Calculated properties

According to LDA on r2SCAN+rVV10 geometries, an isolated slab with 6 metal-atom layers built from bulk P21/c Hf$_{0.5}$Zr$_{0.5}$O$_2$ in the (100) orientation (ordering: alternating Hf/Zr planes, surface substitution: O → NH, 2 per face per cell, cell area: 27 Å²) (remark: not checked against measurements) has a surface energy per unit area (mean of both faces, relative to the crystal and free NH3 and H2O at 0 K) of 2.8 J/m^2, a relative energy (references: monoclinic P21/c bulk, free NH$_3$ and free H$_2$O, 0 K) of 794.6 meV per cation and a reaction energy relative to the bare film per O replaced by NH, with NH$_3$ consumed and H$_2$O released (negative if favorable) of 0.742 eV.